orthorhombic VMnCoPt in Pmmm, No. 47 | DFT (LDA) | K_0: 273 GPa
FeCo3Pd4Ni6 in Pm | r2SCAN+rVV10 | V/N: 12 Å^3/atom
orthorhombic BaScLiSSe2 in Cmcm, No. 63 | DFT-PBEsol | average electron effective mass: 0.47 m_0
orthorhombic titanium monoboride (TiB) in Pnma, No. 62 | MS-B86bl | near-Fermi-level density of states (DOS, window half-width ≈ 0.2 eV): 0.471 states/eV per atom
TeSe in Fm-3m | DFT-HSE06 (remark: doubtful: it includes the strain energy of another functional's geometry) | formation energy from the elements: 0.2 eV atom⁻¹
tetragonal V8Au in I4/mmm, No. 139, +2% uniaxial strain along [001] | MACE-MPA-0 (machine-learned potential) | strain energy: 2.805 meV atom⁻¹ | tension-positive uniaxial stress: 3.265 GPa
orthorhombic HgSnS in Cmcm, No. 63, at 2 GPa | DFT (LDA) | near-Fermi-level density of states (DOS, window half-width ≈ 0.2 eV): 0.154 states/eV per atom
tetragonal BaPbMnO4 in I4mm, No. 107 | DFT-r2SCAN | formation energy from the elements: -2.1 eV atom⁻¹
delafossite YCuO2 in R-3m, No. 166 | MACE-MPA-0 (machine-learned potential) | V/N: 16 Å^3/atom
Cs2InH5 in P4/mmm | DFT-PBEsol | elastic tensor component C13: 10.23 GPa | elastic tensor component C33: 49.77 GPa | elastic tensor component C44: 16.14 GPa | VRH Poisson's ratio: 0.203 | longitudinal wave speed c_L in a polycrystal: 2.987 km s⁻¹ | transverse elastic wave velocity in the polycrystal: 1.823 km s⁻¹
trigonal Ru6PtNi2 in P-3m1, No. 164, at 6 GPa | DFT-HSE06 | near-Fermi-level density of states (DOS, window half-width ≈ 0.2 eV): 0.841 states/eV per atom
tetragonal SrY2Cl8 in P4/mmm, No. 123 | SevenNet-l3i5 (machine-learned potential) | formation energy from the elements: -2.3 eV atom⁻¹
hexagonal VRu7 in P-6m2, No. 187 | DFT-HSE06 | theoretical bandgap: 0.0 eV
trigonal Cr2AsTe6 in P-31m, No. 162 | SevenNet-l3i5 (machine-learned potential) (remark: doubtful: it relaxed to a cell whose proportions differ from the given one's by over 8%) | lowest optical phonon frequency at Γ (imaginary shown as negative): 33.01 1/cm
tetragonal YSc2SnC in P4/mmm, No. 123 | DFT-PBEsol | elastic tensor component C33: 221.3 GPa | elastic tensor component C44: 64.15 GPa | VRH Poisson's ratio: 0.192 | longitudinal wave speed c_L in a polycrystal: 6.252 km s⁻¹ | transverse elastic wave velocity in the polycrystal: 3.862 km s⁻¹ | Debye temperature from elastic constants: 470.6 K
orthorhombic AlGaS2Se in Cmc21, No. 36 | DD-r2SCANH | theoretical bandgap: 3.6 eV
BaAl4O7 in C2/c | MACE-MPA-0 (machine-learned potential) (remark: without LO-TO splitting) | top zone-centre optical mode: 941 1/cm
cubic BaMoS3 in Pm-3m, No. 221 | DFT-r2SCAN | V/N: 22 Å^3/atom
tetragonal Pu2SOF2 in P-4m2, No. 115 | LDA+U | maximum site-projected spin moment: 4.474 Bohr magnetons
RbZn2Cl5 in C2 | PET-MAD-S 1.6 (machine-learned potential) | formation energy from the elements: -1.6 eV atom⁻¹
UCo3 in R-3m, +4.5% biaxial strain in the (0001) plane | DFT-r2SCAN | near-Fermi-level density of states (DOS, window half-width ≈ 0.4 eV): 1.655 states/eV per atom | strain energy: 62.53 meV atom⁻¹ | mean in-plane stress (negative in compression): 15.70 GPa
rhombohedral perovskite BiAlO3 | r2SCAN+rVV10 | theoretical bandgap: 3.3 eV
BaVSe2H in P4/mmm | DFT-r2SCAN (remark: not the ground state) | density: 5.385 g/cm3 | average distance from each atom to its closest neighbor: 2.497 Å | a-axis lattice constant: 5.112 Å | unit-cell parameter c: 4.097 Å | Se-site bond length averaged over the 2 nearest neighbours: 2.556 Å
NbV2C in Cmcm | PET-OMat-S (machine-learned potential) | lowest optical phonon frequency at Γ (imaginary shown as negative): 164.2 1/cm